Calculated properties

PBE gives MgCo2NiC (P4/mmm) (compare: mixture) a PBE band gap of 0.00 eV.
PBE gives Ti$_4$SiSb$_2$ (I4/mcm) a formation energy per atom of -0.6 eV/atom.
r2SCAN+U gives sodium tetrafluoroferrate (NaFeF$_4$) (I4$_1$/a) a computed band gap of 4.3 eV.
r2SCAN gives MnTlAs (P4/nmm) a net magnetization of 0.0 μ_B/atom.
r2SCAN predicts that Mg$_3$VO$_4$ (R$\bar{3}$m) has a largest site-resolved magnetic moment of 2.09 μ_B, a saturation magnetisation μ_0M_s of 0.00 T and an energy of the lowest non-ferromagnetic order relative to the ferromagnetic state of -364 meV per magnetic atom.
r2SCAN predicts that Li2CaTa2O7 (Cmcm) has a density of 6.36 g/cm³, a formation energy with respect to competing phases of 6 meV/atom and a cohesive energy of 6.46 eV/atom.
r2SCAN predicts that KPbO(BO3) (Pnma) has a formation energy per atom of -1.8 eV/atom.
PBE predicts that C15 ZrIr$_2$ has a formation energy per atom of -0.7 eV/atom.